First-principles data

At the r2SCAN level, Pb$_4$S$_3$Se (space group I4/mmm, No. 139) shows a CBM effective mass of 0.18 m0.

According to PBEsol+D3, InGa$_3$PSb$_3$ (space group Amm2, No. 38) (in the unit cell of InGa$_3$PAs$_3$) has a density of states within about 0.2 eV of the Fermi energy of 0.064 states/eV per atom.

At the PBEsol level, La$_5$YSnSiC$_2$ (space group Immm, No. 71) shows a density of states within about 0.4 eV of the Fermi energy of 0.546 states/eV per atom, a VRH shear modulus G of 44.61 GPa, a Young's modulus (Voigt–Reuss–Hill average) of 110.4 GPa, a maximum phonon frequency at Γ (simulation cell) of 432.0 cm⁻¹, a Poisson's ratio (Hill) of 0.237 and a longitudinal wave velocity of the polycrystalline aggregate of 4.598 km s⁻¹.

According to HSE06, CdZn$_3$SeTe$_3$ (space group Amm2, No. 38) (biaxial ε$_∥$ = +0.5%, (010) plane) has a calculated direct gap E$_g$,dir of 1.754 eV.

According to HSE06, Sn$_2$AsSe (space group R-3m, No. 166) has a density of states within about 0.2 eV of the Fermi energy of 0.454 states/eV per atom and a mean magnitude of the group velocity on the Fermi surface of 7.505 10⁵ m/s.

At the LDA level, TiAlB4 (space group P6/mmm) (1 + 1 superlattice) shows a cell volume per atom of 8.2 Å3/atom.

According to r2SCAN, AlB$_3$Sb$_3$As (space group Pm, No. 6) has a cell volume per atom of 19.5 Å3/atom.

According to EAM (force field), Pt$_8$AgAu (space group P2/m, No. 10) (remark: without LO-TO splitting) has a maximum zone-center phonon frequency (no LO-TO splitting) of 192 cm⁻¹.